Calculated properties

| Compound | Symmetry | Method | Result |
|---|---|---|---|
| KBeAsO₄ | I4̄ | r2SCAN meta-GGA | O 2p PDOS per atom integrated over occupied states 5.0; centre of gravity of the occupied O 2p states with respect to the top of the valence band -1.96 eV |
| FePd₅Au₂ | I4/mmm | r2SCAN meta-GGA | Fe 3d PDOS per atom integrated over occupied states 6.3; centre of gravity of the occupied Fe 3d states with respect to the Fermi energy -4.12 eV; Pd 4d PDOS per atom integrated over occupied states 9.4; centre of gravity of the occupied Pd 4d states with respect to the Fermi energy -2.53 eV; Au 5d PDOS per atom integrated over occupied states 9.7; centre of gravity of the occupied Au 5d states with respect to the Fermi energy -4.41 eV |